[r2SCAN meta-GGA] Ni segregated to the coincidence interface between Mo(110) and Si-terminated 3C-SiC(111), area per solute 0.84 nm², supercell with 6:5 surface cells, rotation angle 19.5°, in-plane strains in SiC of 2.3% and 0.2% (remark: not checked against measurements; an idealized interface, with no sites tried inside the SiC): free-surface segregation energy of a solute from a substitutional site in bulk Mo to the Mo fracture surface (negative if bound) = -1.25 eV
[r2SCAN meta-GGA] amorphous In-Ga mixed oxide with a molar In-to-Ga ratio of 2:1, O atom (bonded to 2 In and 2 Ga; 2.65 Å from the defect) at interstitial H (charge -1; as H on metal; nearest metals In at 1.8 Å, Ga at 2.5 Å, Ga at 2.8 Å, Ga at 2.9 Å and Ga at 3.0 Å) (remark: such values missed their lab check; a learned potential made the glass; usually not the lowest form at this charge; includes a lasting rearrangement of the glass): nuclear quadrupole coupling constant C_Q of ¹⁷O = -3.79 MHz, asymmetry ηQ of the quadrupole coupling tensor = 0.23
[harmonic transition-state theory on r2SCAN+rVV10//rev-vdW-DF2] HCOOH(a) → HCO(a) + OH(a) on Rh(211) precovered with 9.4 × 10¹⁴ CO/cm², lateral cell area: 1.07 nm² (remark: the same calculation in rev-vdW-DF2 missed its lab check on clean surfaces' barriers; the slab's lower magnetic state isn't used): decadic logarithm of the forward rate coefficient in s⁻¹ at 200 °C = -5.7, decadic logarithm of the forward rate coefficient in s⁻¹ at 300 °C = -2.5, decadic logarithm of the forward rate coefficient in s⁻¹ at 400 °C = -0.3, log₁₀(k_−1/s⁻¹), reverse step, per site with θ = 1 for each reacting adsorbate, T = 300 °C = 0.9, log10(reaction probability per collision from the gas) at 300 °C, site blocking by the layer ignored = -10.8
[PBE0-D3(BJ)/SMD//B3LYP-D4] Si–N bond-breaking reaction between H3PO4 and SiF3-NHSiH3 (silicon nitride in the cluster approximation) under aqueous conditions, 2 additional explicit waters, etchant concentration 1 mol/L, associative mechanism, alternative to the lowest-energy path located (remark: this method missed its lab check; ωB97M-V's Si-N barriers are far below those from measured etch rates): Gibbs free energy of activation ΔG‡ at 25 °C for the greatest climb from the reactants or any previously reached minimum = 46.0 kJ mol⁻¹
[ωB97M-V/SMD//B3LYP-D4] aqueous H2O2 + HF oxidation of the Si–H bond of Si(OH)3-H, 1 mol dm⁻³ preassociated etchant, 3 further water molecules treated explicitly, oxidation in more than one elementary step (remark: this method missed its lab check): reactant-complex free energy at 25 °C, referenced to the free reactants = 19.8 kJ mol⁻¹, relative Gibbs energy of TS1 (Si-O bond forming and H transfer, 25 °C, separated reactants taken as zero) = 67.3 kJ mol⁻¹, Gibbs energy of the addition intermediate at 25 °C measured from the isolated reactants = 65.7 kJ mol⁻¹, Gibbs free energy of TS2 (H–O formation, Si–H and O–O cleavage, H transfer) relative to the separated reactants at 25 °C = 119.6 kJ mol⁻¹, ΔGPC relative to isolated reactants (T = 25 °C) = -462.2 kJ mol⁻¹
[HISS] quartz (silicon(IV) oxide) (P3221), magnesium–phosphorus defect pair (Mg_Si–P_Si), spin magnetic moments of 1 and 0 μB in charge states -2 and -3, respectively (remark: one charge is never the lowest (negative U); the pair isn't bound at some charges; an unsure charge correction; this method missed its lab check): (-3/-2) triple acceptor level above the valence band = 7.48 eV, (-3/-2) triple acceptor level below the conduction band = 1.50 eV
[PBEsol on HSE06 geometries] beta-Si3N4 (P63/m), interstitial Rh, charge -2, spin 1/2, about C3h symmetry, nucleus: Si with 4 N at 1.73 to 1.75 Å, 3.08 Å from the atom with the most spin, mean of 6 alike (remark: this charge is never the stable one): integrated spin magnetization in the atom's Voronoi volume = 0.004 electrons
[HISS] HfZrO4 (hafnium zirconate) (Pc), scandium–vacancy defect pair (Sc_Hf–V_O), at an O site coordinated by 2 Hf and 2 Zr (mean distance 2.19 Å), magnetic moment 1 μB in charge state -2 and 0 μB in charge state -3, metastable configuration in charge state -3 (remark: the pair isn't bound at some charges): total mass-weighted distortion ΔQ (-2/-3) = 1.84 amu^½ Å, max. atomic displacement, -2/-3 = 0.10 angstrom
[PBEsol on r2SCAN geometries] Be at an Ta site in a-Ta50C25N25, averaged over the different sites (remark: not checked against measurements; a learned potential made the glass; only 2 sites gave a value; sites were chosen for an easy hop of the host's atom): activation barrier for a jump into an adjacent vacant Ta site = 0.36 eV
[DFT-LDA] ZrSSe-on-HfSe2 bilayer with the ZrSSe layer ordered S-Zr-Se upward, in the intermediate stacking midway between AbC AbC and AbC BcA, site order bottom to top, uppercase = anion, coherently strained layers (remark: not checked against measurements; rough, as the gap is nearly or fully closed): E − E(AbC AbC) = 34.88 meV per unit cell, van der Waals gap (distance between facing atomic planes) = 2.997 angstrom, electrostatic potential step Δφ across the slab (vacuum above minus below) = -125.8 mV
[ωB97X-D3(BJ)] gas-phase protolysis Pt(CH3O)(CH3)2Cp + CH3OH → Pt(CH3O)2(CH3)Cp + CH4: 298 K reaction entropy at 1 bar = -35.8 J/(mol K), zero-point energy correction to the reaction enthalpy = -3.9 kJ mol⁻¹
[RPBE on r2SCAN+rVV10 geometries] shorted capacitor of polar (Pca21) Hf0.5Zr0.5O2 (001) on Ti-ended TiN(111) and under Pd(111), 8 cation planes thick, ordered alloy, rock-salt TiN and fcc Pd strained to fit the film, abrupt single-domain model, polarization counted from cubic fluorite, polarized away from the top interface (remark: not checked against measurements; the top electrode is strained by up to 5.4%; the film became distorted at an interface): out-of-plane electric field E_film (negative if opposed to the polarization P) = -8.9 MV/cm
[r2SCAN+rVV10] hydroxylated rutile SnO2(110), with 4.7 terminal OH and 4.7 bridging OH per nm², reaction O-InCl2* + H2O → O-InCl(OH)* + HCl (co-reactant's ligand exchange; following O-H* + InCl3 → O-InCl2* + HCl; the grafted In is bonded to one O and one OH of the surface), 1.29 nm² cell (remark: other bonds change too; sensitive to the slab's thickness): ΔE_ZPE of the overall reaction, from separated reactants to separated products = -0.04 eV
[optB88-vdW on rev-vdW-DF2 geometries] bare AlN(10-10), ordered monolayer of the thiol C11H25NS (R-SH → RS* + H*, R = 11-aminoundecyl, H* on a surface anion), 2.59 molecules per nm², 2 per cell (remark: not checked against measurements): per-molecule reaction energy ΔEr (from the uncoated surface and gaseous reactant, ΔEr < 0 favorable) = -4.33 eV
[B2GP-PLYP-D3(BJ)//ωB97X-D3(BJ)] gas-phase dissociative ionization e⁻ + SiMe3(hfac) → SiMe2(hfac)⁺ + CH3 + 2 e⁻, hfac: hexafluoroacetylacetonato (remark: not checked against measurements): 0 K thermochemical threshold energy = 8.53 eV
[r2SCAN+rVV10] tetragonal (P42/nmc) ZrO2 with Sc on 12.5% of the cation sites and compensating vacancies on 3.12% of the O sites, clamped to the polar phase's (111) plane at -2% biaxial strain, in its own lowest orientation, one quasi-random Zr28Sc4O62 cell (remark: not checked against measurements): pseudocubic short-axis length = 5.068 angstrom, second-longest pseudocubic lattice parameter = 5.083 angstrom, maximum pseudocubic lattice parameter = 5.144 angstrom
[r2SCAN+rVV10//rev-vdW-DF2] CH3CHOH(ads) on Ru(0001) at a preadsorbed DMBD coverage of 1.3 nm⁻², 1.59 nm² cell, dmbd: 2,3-dimethylbutadiene (remark: the same calculation in rev-vdW-DF2 missed its lab check on clean surfaces): formation energy referenced to gas-phase CH4, H2O and H2 = 1.38 eV
[a mean-field microkinetic model on optB88-vdW//rev-vdW-DF2 (worse than guessing on published processes)] thermal ALD of NiSi on Ni/Si-terminated NiSi(111) from Ni(dmap)2, then Si2H6, doses: 10 Pa for 2 s then 100 Pa for 10 s, with 5 s purges, dmap: 1-dimethylamino-2-propoxide (remark: this model missed its lab check; the precursor already loosens a ligand as it lands; the model has no sink for the precursor's carbon, so any that stays limits growth; saturation is unsure, as dense layers rebuild the surface; no growth of NiSi, with solid C favoured; that may be false, as this functional puts deposition too far uphill; not yet steady): net Ni growth per cycle at 200 °C = 0.0073 atoms/nm², net Si growth per cycle at 200 °C = 0.015 atoms/nm²
[PW6B95-D3(BJ)//ωB97X-D3(BJ)] reactant adduct in the vapor-phase ligand-exchange step RuH2Cl2 + AlH3 → RuH3Cl + AlH2Cl, S = 1 (remark: not checked against measurements): relative enthalpy ΔH at 298 K (isolated reactants taken as zero) = -86.1 kJ mol⁻¹
[r2SCAN+rVV10 on rescaled r2SCAN geometries] TiAlN2 (titanium aluminum nitride) (I41/amd), chlorine trapped by the aluminum vacancy, Cl among 6 N, 3 Ti and 1 Al, with one Ti atom shifted from its lattice site to one of Al, including vacancy formation, Cl2 gas as the Cl source, removed Al referred to pure Al (remark: not checked against measurements): solution energy E_sol excluding zero-point energy = 6.77 eV, energy of dissolution (r2SCAN ZPVE included) = 6.82 eV
[PBEsol on r2SCAN geometries] Ni3Si (trinickel silicide) (Pm-3m), vacancy-mediated migration of gold, substitutional on the Ni site, paired with a Ni vacancy, chemical potentials limited by the elemental phases or spontaneous vacancy formation, competing compounds neglected (remark: the same calculation in r2SCAN missed its lab check; an upper bound; diffusion in real samples may be far faster): Ea for diffusion, equilibrium cv, Ni-rich = 2.64 eV, Ea for diffusion, equilibrium cv, Si-rich = 1.93 eV
[GGA-PBEsol] C11b-WSi2 (112)[1-10] STGB with interstitial B, one solute per 0.82 nm² of boundary area (remark: not checked against measurements): E_seg at the most stable site, relative to a bulk WSi2 interstitial site (negative = bound) = -1.99 eV
[RPBE//rev-vdW-DF2] CH3O adsorbed on ethylbenzene-precovered Mo(321) (1.2 PhEt/nm²), 1.67 nm² cell, PhEt: ethylbenzene (remark: the same calculation in rev-vdW-DF2 missed its lab check on clean surfaces): formation energy referenced to gas-phase CH4, H2O and H2 = -0.07 eV
[r2SCAN on HSE06 geometries] cubic Y2O3 (Ia-3), interstitial H next to interstitial H, charge +1, spin 1/2, about C1 symmetry, nucleus: H with 6 O at 2.33 to 2.59 Å and 4 Y at 2.40 to 2.46 Å, part of the defect and with the most spin (remark: this charge is never the stable one): isotropic ¹H HFCC a_iso = 1062 MHz, ¹H anisotropic hyperfine constant b (A∥ = a + 2b) = 0.75 MHz, integrated spin magnetization in the atom's Voronoi volume = 0.560 electrons